DFT results

loss of H⁺ from the monoanion H$_3$P$_2$O$_7$⁻ to form the dianion H$_2$P$_2$O$_7$²⁻ in water, ligand, in any protonation state: pyrophosphate by PBE0-D3(BJ)/SMD//B3LYP-D4 with 12 explicit outer waters (remark: the method's mean absolute error on like measurements is 1.6 log units; a species often fell apart among outer waters) => acid dissociation exponent at 25 °C 2.6
the aqueous equilibrium [NbO(O2)(OH)2(H2O)2]⁻ ⇌ [NbO(O2)(OH)3(H2O)]²⁻ + H⁺, ligand, in any protonation state: peroxide by PBE0-D3(BJ)/SMD//B3LYP-D4 with 12 explicit outer waters (remark: the same calculation in ωB97M-V/SMD missed its lab check; the method's mean absolute error on like measurements is 2.2 log units) => acid dissociation exponent at 25 °C 7.7
aqueous acid–base equilibrium [ReO$_3$Cl(H$_2$O)$_2$] ⇌ H⁺ + [ReO$_3$Cl(OH)(H$_2$O)]⁻ by ωB97M-V/SMD//B3LYP-D4 with no outer waters and a literature proton hydration energy (remark: this method missed its lab check; the method's mean absolute error on like measurements is 4.1 log units) => acid dissociation exponent at 25 °C -1.8, standard reaction free energy ΔG° at 25 °C -10.2 kJ mol⁻¹
loss of H⁺ from the monoanion HS$_2$O$_3$⁻ to form the dianion S$_2$O$_3$²⁻ in water, ligand, in any protonation state: thiosulfate by r2SCAN-D4/SMD//B3LYP-D4 with 12 explicit outer waters (remark: the method's mean absolute error on like measurements is 2.0 log units; a structure keeps a stray imaginary mode) => acid dissociation exponent at 25 °C 1.4
C$_3$H$_7$NO$_2$S(aq) ⇌ H⁺(aq) + C$_3$H$_6$NO$_2$S⁻(aq), ligand, in any protonation state: L-cysteinate by r2SCAN-D4/SMD//B3LYP-D4 with 12 explicit outer waters (remark: the method's mean absolute error on like measurements is 2.0 log units) => acid dissociation exponent at 25 °C 7.5
aqueous equilibrium [MoO2(C6H4O2)(OH)(H2O)]⁻ ⇌ [MoO3(C6H4O2)]²⁻ + H2O + H⁺, ligand, in any protonation state: catecholate by ωB97M-V/SMD//B3LYP-D4 with 12 explicit outer waters plus a DLPNO-CCSD(T) correction found without them (remark: the same calculation in ωB97M-V/SMD missed its lab check; the method's mean absolute error on like measurements is 1.9 log units) => acid dissociation exponent at 25 °C 4.9
proton dissociation step [Ni(C$_3$H$_4$N$_2$)(H$_2$O)$_5$]^2+ <=> [Ni(C$_3$H$_4$N$_2$)(OH)(H$_2$O)$_4$]^+ + H^+ in water, ligand, in any protonation state: imidazole by r2SCAN-D4/SMD//B3LYP-D4 with no outer waters and a literature proton hydration energy (remark: the same calculation in ωB97M-V/SMD missed its lab check; the method's mean absolute error on like measurements is 4.0 log units) => acid dissociation exponent at 25 °C 12.7
the aqueous equilibrium [Zn(C2H5O7P2)(H2O)4]⁻ ⇌ [Zn(C2H4O7P2)(H2O)4]²⁻ + H⁺, ligand, in any protonation state: 1-hydroxyethane-1,1-diphosphonate by r2SCAN-D4/SMD//B3LYP-D4 with 12 explicit outer waters (remark: the same calculation in ωB97M-V/SMD missed its lab check; the method's mean absolute error on like measurements is 2.6 log units) => acid dissociation exponent at 25 °C 5.4
the aqueous equilibrium [Ti(OH)2(H2O)4]⁺ ⇌ [Ti(OH)3(H2O)3] + H⁺ by r2SCAN-D4/SMD//B3LYP-D4 with 12 explicit outer waters (remark: the same calculation in ωB97M-V/SMD missed its lab check; the method's mean absolute error on like measurements is 2.6 log units) => acid dissociation exponent at 25 °C 6.5
proton dissociation step [Zn(NH$_2$OH)(H$_2$O)$_5$]^2+ <=> [Zn(NH$_2$OH)(OH)(H$_2$O)$_4$]^+ + H^+ in water, ligand, in any protonation state: hydroxylamine by ωB97M-V/SMD//B3LYP-D4 with 12 explicit outer waters plus a DLPNO-CCSD(T) correction found without them (remark: the same calculation in ωB97M-V/SMD missed its lab check; the method's mean absolute error on like measurements is 1.9 log units) => acid dissociation exponent at 25 °C 6.3
dissociation of [Fe(C$_6$H$_5$N$_3$)(H$_2$O)$_5$]³⁺ into [Fe(C$_6$H$_5$N$_3$)(OH)(H$_2$O)$_4$]²⁺ and H⁺ in water, ligand, in any protonation state: benzotriazole by ωB97M-V/C-PCM//B3LYP-D4 with no outer waters and a literature proton hydration energy (remark: the same calculation in ωB97M-V/SMD missed its lab check) => acid dissociation exponent at 25 °C -15.5
aqueous acid–base equilibrium [Ge(C$_2$H$_4$NO$_2$)(OH)$_3$(H$_2$O)] ⇌ H⁺ + [Ge(C$_2$H$_4$NO$_2$)(OH)$_4$]⁻, ligand, in any protonation state: glycinate by LC-ωPBE-D3(BJ)/SMD//B3LYP-D4 with no outer waters and a literature proton hydration energy (remark: the same calculation in ωB97M-V/SMD missed its lab check; the method's mean absolute error on like measurements is 4.1 log units) => acid dissociation exponent at 25 °C 6.6
ionization equilibrium [Ru(C$_6$H$_6$O$_7$)(H$_2$O)$_4$]⁺ ⇌ H⁺ + [Ru(C$_6$H$_5$O$_7$)(H$_2$O)$_3$] + H$_2$O in aqueous media, ligand, in any protonation state: citrate by r2SCAN-D4/SMD//B3LYP-D4 with 12 explicit outer waters (remark: the same calculation in ωB97M-V/SMD missed its lab check; the method's mean absolute error on like measurements is 2.6 log units) => acid dissociation exponent at 25 °C -3.0
aqueous acid–base equilibrium [Sn(OH)$_2$(H$_2$O)] ⇌ H⁺ + [Sn(OH)$_3$]⁻ by r2SCAN-D4/SMD//B3LYP-D4 with no outer waters and a literature proton hydration energy (remark: the same calculation in ωB97M-V/SMD missed its lab check; the method's mean absolute error on like measurements is 4.0 log units) => acid dissociation exponent at 25 °C 7.8
the aqueous equilibrium [SnF2(OH)2(H2O)2] ⇌ [SnF2(OH)3(H2O)]⁻ + H⁺ by PBE0-D3(BJ)/SMD//B3LYP-D4 with 12 explicit outer waters (remark: the same calculation in ωB97M-V/SMD missed its lab check; the method's mean absolute error on like measurements is 2.2 log units) => acid dissociation exponent at 25 °C 4.0
the aqueous equilibrium [SbCl(OH)5]⁻ ⇌ [SbOCl(OH)4]²⁻ + H⁺ by ωB97M-V/SMD//B3LYP-D4 with 12 explicit outer waters (remark: this method missed its lab check; the method's mean absolute error on like measurements is 1.6 log units) => acid dissociation exponent at 25 °C 13.1, standard reaction free energy ΔG° at 25 °C 74.7 kJ mol⁻¹
the aqueous equilibrium [Si(C6H6O7)(OH)2(H2O)] ⇌ [Si(C6H6O7)(OH)3]⁻ + H⁺, ligand, in any protonation state: citrate by LC-ωPBE-D3(BJ)/SMD//B3LYP-D4 with no outer waters and a literature proton hydration energy (remark: the same calculation in ωB97M-V/SMD missed its lab check; the method's mean absolute error on like measurements is 4.1 log units) => acid dissociation exponent at 25 °C 0.6
ionization equilibrium [Pb(HO$_2$)(H$_2$O)$_4$]⁺ ⇌ H⁺ + [Pb(HO$_2$)(OH)(H$_2$O)$_2$] + H$_2$O in aqueous media, ligand, in any protonation state: peroxide by ωB97M-V/SMD//B3LYP-D4 with no outer waters and a literature proton hydration energy (remark: this method missed its lab check; the method's mean absolute error on like measurements is 4.1 log units) => acid dissociation exponent at 25 °C 6.0, standard reaction free energy ΔG° at 25 °C 34.2 kJ mol⁻¹
the aqueous equilibrium C3H8NO3⁺ ⇌ C3H7NO3 + H⁺, ligand, in any protonation state: L-serinate by PBE0-D3(BJ)/SMD//B3LYP-D4 with no outer waters and a literature proton hydration energy (remark: the same calculation in ωB97M-V/SMD missed its lab check; the method's mean absolute error on like measurements is 3.8 log units) => acid dissociation exponent at 25 °C 2.1
acid dissociation [MoO$_2$(O$_2$)(OH)]⁻ ⇌ [MoO$_3$(O$_2$)]²⁻ + H⁺ in aqueous solution, ligand, in any protonation state: peroxide by PBE0-D3(BJ)/SMD//B3LYP-D4 with 12 explicit outer waters (remark: the same calculation in ωB97M-V/SMD missed its lab check; the method's mean absolute error on like measurements is 2.2 log units) => acid dissociation exponent at 25 °C 7.2
dissociation of [Ru(C$_3$H$_4$N$_2$)(H$_2$O)$_5$]³⁺ into [Ru(C$_3$H$_4$N$_2$)(OH)(H$_2$O)$_4$]²⁺ and H⁺ in water, ligand, in any protonation state: pyrazole by PBE0-D3(BJ)/SMD//B3LYP-D4 with no outer waters and a literature proton hydration energy (remark: the same calculation in ωB97M-V/SMD missed its lab check; the method's mean absolute error on like measurements is 4.1 log units) => acid dissociation exponent at 25 °C -3.7
the aqueous equilibrium C4H4O5²⁻ ⇌ C4H3O5³⁻ + H⁺, ligand, in any protonation state: L-malate by r2SCAN-D4/SMD//B3LYP-D4 with no outer waters and a literature proton hydration energy (remark: the same calculation in ωB97M-V/SMD missed its lab check; the method's mean absolute error on like measurements is 3.4 log units) => acid dissociation exponent at 25 °C 28.4
acid dissociation [TaF$_2$(OH)$_4$]⁻ ⇌ [TaOF$_2$(OH)$_3$]²⁻ + H⁺ in aqueous solution by DLPNO-CCSD(T)/CBS//B3LYP-D4 plus ωB97M-V/SMD solvation with no outer waters and a literature proton hydration energy (remark: the same calculation in ωB97M-V/SMD missed its lab check; the method's mean absolute error on like measurements is 4.4 log units) => acid dissociation exponent at 25 °C 9.4
C$_2$H$_3$N$_3$(aq) ⇌ H⁺(aq) + C$_2$H$_2$N$_3$⁻(aq), ligand, in any protonation state: 1,2,4-triazole by ωB97M-V/SMD//B3LYP-D4 with 12 explicit outer waters (remark: the method's mean absolute error on like measurements is 1.1 log units) => acid dissociation exponent at 25 °C 9.7, standard reaction free energy ΔG° at 25 °C 55.4 kJ mol⁻¹